We ran HSE06 hybrid DFT on MgNi2O4 (I41/a) and found that its computed smallest direct gap is 2.41 eV.